A (10-10) slab of wurtzite CdTe (#186) (4.0 Å thin film) was studied in PBEsol, where its surface energy equals 0.22 J/m².

An ultrathin sheet of TiSSe (#164) (3-layer stack) was studied in LDA (remark: doubtful: it includes the strain energy of another functional's geometry), where its cleavage energy equals 0.29 J/m².

The (010) surface of ZnCd2Hg3S3Te3 (Cm) (6.5 Å film) was studied in HSE06, where its ionization energy equals 5.87 eV.

Within r2SCAN, beta-LiAlO2 is found to have an electron effective mass of 0.48 electron masses.

Within PBEsol, a (100) slab of intermetallic FeCoNi (#107) (6.1 Å thin film) is found to have a work function of 4.46 eV.

Within PBE, the (100) surface of NbCr3C4 (C2/m) (9.6 Å film) is found to have a magnetic moment of 0.49 μB per atom.

A Sb-on-Sn substitution (Sb_Sn) in NiAs-type AuSn (1/16 substitution) was studied in PBE, where its substitution energy equals 0.23 eV.

Nb3Mo3Al2 (Pmm2) was studied in PBEsol, where its lattice constant a equals 5.030 Å, its lattice constant b equals 5.032 Å and its lattice constant c equals 5.026 Å.